Computed values

## rhombohedral C2 Hf3 (space group #166)
HSE06 results
average DOS within approximately ±0.2 eV of the Fermi level: 0.398 states/eV per atom

## monoclinic Ga3 Mg4 Pt2 (space group #12), (110)-oriented surface, film 8.1 angstroms in thickness
HSE06 results
average DOS within approximately ±0.2 eV of the Fermi level: 0.379 states/eV per atom

## orthorhombic Gd1 Pd2 Si1 (space group #62), (001)-oriented surface, film 8.3 angstroms in thickness
HSE06 results
average DOS within approximately ±0.2 eV of the Fermi level: 0.325 states/eV per atom
spin polarisation in the vicinity of the Fermi level: 23.07 %
maximum local spin moment: 7.173 μ_B

## monoclinic Mo1 N4 Sc3 (space group #13), (010)-oriented surface, film 12.4 angstroms in thickness
PBEsol results
average DOS within approximately ±0.2 eV of the Fermi level: 0.134 states/eV per atom

## tetragonal As2 Ca1 Cu2 (space group #129), (100)-oriented surface, film 8.2 angstroms in thickness
PBEsol results
average DOS within approximately ±0.2 eV of the Fermi level: 0.463 states/eV per atom

## InSnBi (space group I4mm), (100) surface, 7.2 Å film
r2SCAN+SOC results
remark: doubtful
average DOS within approximately ±0.2 eV of the Fermi level: 0.361 states/eV per atom

## Fe4 Zn3, thin (001)-oriented layer, parent-cubic {100} orientation, thickness of about 10 Å, with replacement of the outermost zinc by mercury
LDA results
average DOS within approximately ±0.2 eV of the Fermi level: 1.162 states/eV per atom
spin polarisation in the vicinity of the Fermi level: 15.16 %
maximum local spin moment: 1.796 μ_B

## Al2 Co1 Ir1, thin (110)-oriented layer, ~10 Å thick, outermost Al replaced by Ge
vdW-DF2 results
average DOS within approximately ±0.2 eV of the Fermi level: 0.395 states/eV per atom

## PtAg8 (space group I4/mmm), (001) surface, 6.0 Å film
r2SCAN+SOC results
remark: doubtful
average DOS within approximately ±0.2 eV of the Fermi level: 0.352 states/eV per atom

## monoclinic Ta1 W5 (space group #12), (100)-oriented surface, film 9.5 angstroms in thickness
BEEF-vdW results
average DOS within approximately ±0.2 eV of the Fermi level: 0.823 states/eV per atom

## trigonal Mo1 Ta2 (space group #164), (10-10)-oriented surface, film 11.9 angstroms in thickness
r2SCAN+SOC results
average DOS within approximately ±0.2 eV of the Fermi level: 0.905 states/eV per atom

## orthorhombic C1 N1 Ta2 (space group #36)
WC results
average DOS within approximately ±0.2 eV of the Fermi level: 0.518 states/eV per atom